Computed values

PbHfS3 in R-3 / DFT-LDA (remark: doubtful: it includes the strain energy of another functional's geometry) / formation energy from the elements -1.22 eV per atom
ordered Hf0.5Ti0.5Se2 in C2/m, monoclinic / rev-vdW-DF2 / average volume per atom 23.2 Å³/atom
MgYCu2 in P6_3/mmc, hexagonal / SevenNet-0 (machine-learned potential) / softest optical mode frequency at q = 0 (negative if unstable) 72.19 cm⁻¹
CaLu2O4 in Fd-3m, cubic / MS1 / calculated VBM–CBM gap 4.05 eV